{"compound": "thallium(I) iodide (TlI)", "system": "two-dimensional structure, strained +4.5% along both in-plane axes", "method": "DFT-PBEsol", "strain energy Es [meV/atom]": 19.94, "avg. in-plane σ2D (tension > 0) [N/m]": 1.103}
{"compound": "TiSiO4", "space_group": "Cmmm", "system": "+1% biaxial strain in the (001) plane", "method": "DFT-PBE", "strain energy Es [meV/atom]": 2.060, "average in-plane stress (σxx + σyy)/2 (tensile > 0) [GPa]": 3.852}
{"compound": "ZrPtS₂Se₂", "system": "two-dimensional structure, strained +3.2% along both in-plane axes", "method": "SevenNet-0 (machine-learned potential)", "strain energy Es [meV/atom]": 11.22, "avg. in-plane σ2D (tension > 0) [N/m]": 1.439}
{"compound": "rock-salt sodium bromide", "space_group": "Fm3̄m", "system": "(111)-plane biaxial strain: -0.75%", "method": "r²SCAN+D3(BJ)", "strain energy Es [meV/atom]": 0.371, "average in-plane stress (σxx + σyy)/2 (tensile > 0) [GPa]": -0.316}
{"compound": "Y₃InN₄", "space_group": "R3̄m", "system": "-1.6% axial strain in the [0001] direction", "method": "DFT-r2SCAN", "strain energy Es [meV/atom]": 3.521, "uniaxial stress (tension positive) [GPa]": -4.695}
{"compound": "sodium antimonite (NaSbO₂)", "space_group": "P4mm", "system": "(110)-plane biaxial strain: -1%", "method": "DFT-PBEsol", "strain energy Es [meV/atom]": 1.437, "average in-plane stress (σxx + σyy)/2 (tensile > 0) [GPa]": -1.338}
{"compound": "CdZnS₂", "space_group": "P3m1", "system": "(0001)-plane biaxial strain: -3%", "method": "DFT-PBE", "strain energy Es [meV/atom]": 14.30, "average in-plane stress (σxx + σyy)/2 (tensile > 0) [GPa]": -3.420}
{"compound": "Ba₃ZrTi₂O₉", "space_group": "Pmm2", "system": "ε = +2% along [001], all other strain components zero", "method": "MACE-MPA-0 (machine-learned potential)", "strain energy Es [meV/atom]": 2.387, "uniaxial stress (tension positive) [GPa]": 2.557}
{"compound": "InGaO₃ II", "system": "+1% axial strain in the [0001] direction", "method": "DFT-PBEsol", "strain energy Es [meV/atom]": 0.636, "uniaxial stress (tension positive) [GPa]": 1.954}
{"compound": "Fe₄CoNi₃", "space_group": "I4/mmm", "system": "+3% axial strain in the [001] direction", "method": "SevenNet-0 (machine-learned potential)", "strain energy Es [meV/atom]": 3.113, "uniaxial stress (tension positive) [GPa]": 3.052}
{"compound": "WRu3O8", "space_group": "Pmmm", "system": "+1% biaxial strain in the (001) plane", "method": "PET-MAD-S 1.6 (machine-learned potential)", "strain energy Es [meV/atom]": 3.909, "average in-plane stress (σxx + σyy)/2 (tensile > 0) [GPa]": 5.754}
{"compound": "In₃GaN₄", "space_group": "Pm", "system": "(001)-plane biaxial strain: -2%", "method": "PET-OMAD-S (machine-learned potential)", "strain energy Es [meV/atom]": 8.783, "average in-plane stress (σxx + σyy)/2 (tensile > 0) [GPa]": -4.934}
{"compound": "VWMoSi₆", "space_group": "Fmm2", "system": "+2.25% [100]/[010] shear strain", "method": "PET-MAD-S 1.6 (machine-learned potential)", "strain energy Es [meV/atom]": 4.423, "shear stress component [GPa]": 4.779}
{"compound": "Sn₃GeSi₂N₈", "space_group": "Pm", "system": "+2% biaxial (001) strain at constant perpendicular cell length", "method": "PET-MAD-S 1.6 (machine-learned potential)", "strain energy Es [meV/atom]": 11.78, "average in-plane stress (σxx + σyy)/2 (tensile > 0) [GPa]": 6.702}
{"compound": "B19 WIr", "system": "+2.25% [001]/[010] shear strain", "method": "PET-OMAD-S (machine-learned potential)", "strain energy Es [meV/atom]": 3.367, "shear stress component [GPa]": 3.457}
{"compound": "PbSn2C3", "space_group": "P3m1", "system": "-1% uniaxial strain along [0001]", "method": "PBE+D3", "strain energy Es [meV/atom]": 1.311, "uniaxial stress (tension positive) [GPa]": -2.469}